At the SevenNet-l3i5 (machine-learned potential) level, Ti2Ag in I4/mmm shows an average volume per atom of 17.4 A^3/atom.

At the r²SCAN level, MnAu7 in I4/mmm shows a density of states within about 0.4 eV of the Fermi energy of 0.329 states/eV per atom and a largest on-site spin moment of 4.511 μ_B.

According to HSE, tetragonal MgTiRh$_4$Zn$_2$ in P4/mmm (P4/mmm-ordered, unlike-pair fraction 33%) has a density of states within about 0.4 eV of the Fermi energy of 0.272 states/eV per atom.

According to SevenNet-l3i5 (machine-learned potential), hexagonal Zr$_6$RuCd$_2$ in P$\bar{6}$2m has a bulk modulus B$_0$ of 78 GPa.

At the GGA-PBEsol level, orthorhombic NiCu$_2$Al$_4$ in Cmmm (constrained to the IrCu$_2$Al$_4$ lattice) shows an elastic-constant Debye temperature T$_D$ of 506.8 K.

At the LDA level, tetragonal Y$_2$CoPt in P4/mmm shows an average volume per atom of 18.6 A^3/atom.

At the optB88-vdW level, rhombohedral Sc$_4$PdPt$_2$Ga in R$\bar{3}$m (remark: doubtful: it includes the strain energy of another functional's geometry) shows a formation enthalpy of -1.06 eV per atom.

At the GW (G0W0 from r²SCAN) level, monoclinic GaAlBP$_3$ in Cm (constrained to the GaAlBAs$_3$ lattice) shows a calculated electronic band gap of 1.86 eV.

According to LAK, WNi4Pd2Zn in P-4m2 has a density of states within about 0.2 eV of the Fermi energy of 0.268 states/eV per atom.

According to r²SCAN, orthorhombic Re$_3$Al$_5$ in Cmmm has a density of states within about 0.4 eV of the Fermi energy of 0.716 states/eV per atom.

At the HSE level, tetragonal MgTaPtAu in P4mm shows a calculated electronic band gap of 0.00 eV.

According to GGA-PBEsol, hexagonal CsRbNaAs in P6$_3$mc (under an applied pressure of 2 GPa) has a calculated electronic band gap of 0.47 eV.